First-principles data

NaAuCo2O4 (space group C2/m) by HSE -> mean distance from Au to its 2 nearest neighbours 2.031 Å, mean distance from Na to its 2 nearest neighbours 2.110 Å
triclinic AlSeO4F (space group P-1), neutral F self-interstitial, 28-atom supercell by r²SCAN -> net spin moment of the cell 1 μB, largest spin moment on one atom 0.589 μB
Sc3HfPd4 (space group R-3m) by r²SCAN -> lattice constant a 4.665 Å, lattice constant c 22.98 Å, density 8.500 g/cm³, mean distance to the nearest neighbour 2.802 Å, shortest distance between two atoms 2.754 Å
rhombohedral Ba-Pt-Ga compound BaPtGa2 (space group R-3m) by SevenNet-l3i5 (machine-learned potential) -> bulk modulus 62 GPa
tetragonal Hf-Co-Pd compound Hf5Co4Pd (space group P4/mmm), neutral vacant Hf site (site 3 of 3), 40 atoms per supercell, pure elements as reference by MACE-MPA-0 (machine-learned potential) -> defect formation energy 1.88 eV
cubic vanadium zinc nitride V3Zn2N (space group P4132), (001) slab, d_slab = 9.7 Å by GGA-PBEsol -> surface energy 3.02 J/m2
tetragonal Mg-Mn-Au compound MgMnAu2 (space group P4/mmm), (110) slab, d_slab = 11.3 Å by DFT-LDA -> computed band gap 0.00 eV
hexagonal Lu-Au-In compound LuAuIn (space group P-62m), (10-10) slab, d_slab = 20.0 Å by r²SCAN -> density of states within about 0.2 eV of the Fermi level 0.389 states/eV per atom
monoclinic ordered Cu2HfSe2.5S0.5 (space group Pm) by PET-MAD-S 1.6 (machine-learned potential) -> transverse speed of sound in a polycrystal 1.804 km/s, elastic Debye temperature 216.6 K
rhombohedral Al4C3, substitutional Cu impurity at the Al site (site 2 of 2), 1/16 substitution by GAM -> substitution energy 1.97 eV
AgMnSe2 (space group P-3m1), neutral Se vacancy, 36-atom cell, from the pure elements by PET-OMat-S (machine-learned potential) -> defect formation energy 1.08 eV
chalcopyrite ZnGeAs2 (space group I-42d), Bi substituting for Ge, 1 in 8 by DFT-LDA (remark: doubtful: it includes the strain energy of another functional's geometry) -> substitution energy 1.23 eV
monoclinic Sc-Rh-Zn compound Sc3RhZn8 (space group Cm), neutral vacant Sc site (next to 3 Rh, 1 Sc and 12 Zn), 36 atoms per supercell, pure elements as reference by HSE (remark: doubtful: it includes the strain energy of another functional's geometry) -> defect formation energy 3.29 eV
GdAl2Si2 (space group P-3m1), Y substituting for Gd, 1 in 6 by PBEsol+U -> density of states within about 0.4 eV of the Fermi level 0.316 states/eV per atom, spin polarisation near the Fermi level 6.12 %, net spin moment of the cell 35.83 μB, largest spin moment on one atom 6.926 μB
α-V2O5 (space group Pmmn), Mn substituting for V, 1 in 8 by r²SCAN+rVV10 -> net spin moment of the cell 2 μB, largest spin moment on one atom 1.640 μB
trigonal yttrium gallium germanide YGaGe (space group P3m1), neutral Ga-on-Ge antisite, 24-atom supercell by HSEsol -> density of states within about 0.4 eV of the Fermi level 0.161 states/eV per atom
tetragonal Ru-Al compound Ru2Al3 (space group I4/mmm) by optB88-vdW -> density of states within about 0.4 eV of the Fermi level 0.336 states/eV per atom
In5Ga2P7 (space group R3m), Sn substituting for Ga (site 1 of 2), 1 in 6 by HSE -> computed widest gap near the Fermi level 0.567 eV, computed gap between filled and empty levels 0.000 eV
hexagonal Mg-Gd-Ag compound MgGdAg (space group P-62m), (10-10) slab, d_slab = 6.6 Å by r²SCAN (remark: not the ground state; doubtful: the cell's symmetry or starting geometry may have kept it from a lower structure) -> net moment 2.71 μB/atom
W2Mo5 (space group I4/mmm) by r²SCAN -> lattice constant a 3.156 Å, lattice constant c 22.09 Å
SrMgPtGa2 (space group Imm2), (100) surface, 4.4 Å film by r²SCAN+SOC -> work function 2.79 eV
orthorhombic niobium carbide Nb2C (space group Pnnm) by GGA-PBEsol -> volume 13.7 Å³/atom
tetragonal rhodium gallium sulfide Rh5GaS8 (space group I-4m2), neutral vacant Rh site (4-fold site), 28 atoms per supercell, pure elements as reference by r²SCAN -> defect formation energy 0.13 eV
B-Nb2O5 (space group C2/c), substitutional La impurity at the Nb site, 1/8 substitution by DFT-LDA (remark: doubtful) -> computed widest gap near the Fermi level 1.396 eV; vs experimental value: Nb2O5 (phase not stated): band gap = 3.4 eV (n-type)
Y4As3Te (space group Pmmm), neutral Te vacancy, 32-atom cell, from the pure elements by GGA-PBEsol -> defect formation energy 3.34 eV
monoclinic ordered TaPtSi0.5Ge0.5 (space group Pm) by GGA-PBEsol -> transverse speed of sound in a polycrystal 2.346 km/s, elastic Debye temperature 313.7 K
monoclinic FePSe (space group P21/c), (001) slab, d_slab = 7.9 Å by r²SCAN -> work function 4.93 eV
YNi2In (space group P63/mmc), (10-10) surface, 11.3 Å film by r²SCAN -> work function 3.47 eV
9R-BaGeO3 (space group R-3m) by r²SCAN -> volume 13.1 Å³/atom
In5GaP3As3 (space group Pm), Cd substituting for In (site 2 of 5), 1 in 10 by HSE -> computed widest gap near the Fermi level 0.566 eV, computed gap between filled and empty levels 0.000 eV
rhombohedral zirconium aluminum carbide Zr2AlC (space group R-3m), (11-20) slab, d_slab = 6.6 Å by HSEsol -> density of states within about 0.2 eV of the Fermi level 0.588 states/eV per atom
tetragonal K2ZrCl4Br2 (space group I4/m) by HSE -> volume 31.8 Å³/atom